Calculated properties

When the reaction O-GaMe2* + OH → O-GaMe(CH2)* + H2O (hydrogen abstraction by a radical; following O-H* + GaMe3 → O-GaMe2* + CH4; the grafted Ga is bonded to one O and one OH of the surface) on α-cristobalite SiO$_{2}$(101) with a single-silanol density of 4.9 nm⁻² (1.63 nm² surface cell) is calculated with HSE06-D3(BJ)//r²SCAN+rVV10 (remark: not checked against measurements; a lower path may exist; depends by tenths of an eV on whether the radical is hydrogen-bonded; depends on whether the radical takes a hydrogen bond; the saddle may be that of another motion), the energy barrier relative to the adsorbed reactants is 0.34 eV, the transition-state energy relative to the separated reactants is -0.19 eV and the back-reaction barrier from the surface-bound products is 0.73 eV.